DFT results

[r2SCAN+SOC] Ag3PS4 in Pmn2_1, #31, Sb incorporated on the P sublattice (Sb_P), 1/4 substitution: ΔE_sub = 0.81 eV
[r²SCAN] Cd3STe2 in Imm2, #44, Br incorporated on the S sublattice (Br_S), 1/5 substitution: ΔE_sub = 0.89 eV
[r2SCAN+rVV10] monoclinic As2Se3, I incorporated on the Se sublattice (I_Se) (site 2 of 3), 1/24 substitution (remark: doubtful: it includes the strain energy of another functional's geometry): ΔE_sub = 0.49 eV
[r²SCAN] Ti4BN2 in Cmcm, #63, As incorporated on the N sublattice (As_N), 1/12 substitution: ΔE_sub = 5.12 eV
[SCAN] K3PtH5 in P4/mbm, #127, Fe incorporated on the Pt sublattice (Fe_Pt), 1/4 substitution (remark: doubtful: it includes the strain energy of another functional's geometry): ΔE_sub = 2.96 eV
[r2SCAN+rVV10] chalcopyrite ZnSnAs2, Ge incorporated on the Zn sublattice (Ge_Zn), 1/8 substitution (remark: doubtful: it includes the strain energy of another functional's geometry): ΔE_sub = 2.00 eV
[r²SCAN] TiS in P-6m2, #187, W incorporated on the Ti sublattice (W_Ti), 1/18 substitution: ΔE_sub = 3.07 eV
[r²SCAN] Y4C5 in Pbam, #55, La incorporated on the Y sublattice (La_Y) (5-fold site), 1/16 substitution: ΔE_sub = 0.49 eV
[GGA-PBEsol] ordered Zr0.75Ti0.25N in I4/mmm, #139, P incorporated on the N sublattice (P_N) (next to 1 Ti and 5 Zr), 1/16 substitution: ΔE_sub = 3.67 eV
[PET-OMat-S (machine-learned potential)] ordered Ru2ZnSn0.5Ge0.5 in P4/mmm, #123, Sb incorporated on the Sn sublattice (Sb_Sn), 1/4 substitution: ΔE_sub = -0.16 eV
[PET-OMat-S (machine-learned potential)] MgLa2Al in P4/mmm, Si substituting for Al, 1 in 8: ΔE_sub = -0.35 eV
[MACE-MPA-0 (machine-learned potential)] Mg2SiO4 in P-3m1, #164, Sc incorporated on the Mg sublattice (Sc_Mg) (site 1 of 2), 1/8 substitution: ΔE_sub = -0.90 eV
[GGA-PBEsol] RbCaH2F in P4/mmm, #123, Mg incorporated on the Ca sublattice (Mg_Ca), 1/6 substitution: ΔE_sub = 0.95 eV
[AM05] LaSb5O12 in R-3m, Bi substituting for Sb (6-fold site), 1 in 10 (remark: doubtful: it includes the strain energy of another functional's geometry): ΔE_sub = 2.60 eV
[LDA] D022 VAl3 in I4/mmm, Hg substituting for Al (site 2 of 2), 1 in 27 (remark: doubtful: it includes the strain energy of another functional's geometry): ΔE_sub = 0.97 eV
[GGA-PBEsol] In6P5As in Pm, Si substituting for P (site 2 of 5), 1 in 10: ΔE_sub = 1.59 eV
[PET-MAD-S 1.6+D3(BJ) (machine-learned potential)] ordered Ga0.125Al0.875P0.875As0.125 in Cm, #8, Sn incorporated on the Al sublattice (Sn_Al) (site 1 of 7), 1/14 substitution: ΔE_sub = 1.42 eV
[HSE] Zr3TiVGe3 in P-31m, #162, As incorporated on the Ge sublattice (As_Ge), 1/12 substitution: ΔE_sub = -0.64 eV
[GGA-PBEsol] TaWMo3 in I4mm, #107, vanadium incorporated on the W sublattice, 1/5 substitution: ΔE_sub = -0.22 eV
[HSE] TaNbCAs in P-6m2, #187, Bi incorporated on the As sublattice (Bi_As) (next to 6 Nb), 1/8 substitution: ΔE_sub = 2.52 eV
[LDA] Y2CdSe4 in I4_1/amd, #141, S incorporated on the Se sublattice (S_Se), 1/16 substitution (remark: doubtful: it includes the strain energy of another functional's geometry): ΔE_sub = -0.49 eV
[HSE] PdIn in P6/mmm, #191, Cd incorporated on the In sublattice (Cd_In) (site 2 of 2), 1/18 substitution (remark: doubtful: it includes the strain energy of another functional's geometry): ΔE_sub = 0.41 eV
[BEEF-vdW] YB4 in P4/mbm, #127, N incorporated on the B sublattice (N_B) (site 1 of 3), 1/32 substitution (remark: doubtful: it includes the strain energy of another functional's geometry): ΔE_sub = 2.68 eV
[LDA] Ti5Mo3C2N2 in C2, #5, B incorporated on the C sublattice (B_C) (next to 3 Mo and 3 Ti), 1/6 substitution (remark: doubtful: it includes the strain energy of another functional's geometry): ΔE_sub = 0.57 eV
[GGA-PBEsol] Zr4RhGe in I422, #97, Sb incorporated on the Ge sublattice (Sb_Ge), 1/4 substitution: ΔE_sub = 0.50 eV
[optB88-vdW] tetragonal BaTiO3 in P4mm, Rb substituting for Ba, 1 in 8 (remark: doubtful: it includes the strain energy of another functional's geometry): ΔE_sub = 4.63 eV
[r2SCAN+D3(BJ)-ATM] ordered Hf0.5Ti0.5SiO4 in Pm, #6, N incorporated on the O sublattice (N_O) (site 8 of 8), 1/32 substitution: ΔE_sub = 4.58 eV
[mBEEF] wolframite-type ScNbO4, Bi incorporated on the Nb sublattice (Bi_Nb), 1/4 substitution (remark: doubtful: it includes the strain energy of another functional's geometry): ΔE_sub = 7.40 eV
[r²SCAN] antiperovskite Sr3SnO, Ge incorporated on the Sn sublattice (Ge_Sn), 1/7 substitution: ΔE_sub = 0.61 eV
[WC] GaAlNP in Pmc2_1, #26, O incorporated on the N sublattice (O_N), 1/8 substitution (remark: doubtful: it includes the strain energy of another functional's geometry): ΔE_sub = -1.87 eV
[MACE-MPA-0 (machine-learned potential)] PbRu2TiO6 in R3, #146, Bi incorporated on the Pb sublattice (Bi_Pb), 1/4 substitution: ΔE_sub = 0.02 eV
[r2SCAN+rVV10+SOC] V3Co in Pm-3n, #223, Ir incorporated on the vanadium sublattice (Ir_V), 1/24 substitution (remark: doubtful: it includes the strain energy of another functional's geometry): ΔE_sub = -0.68 eV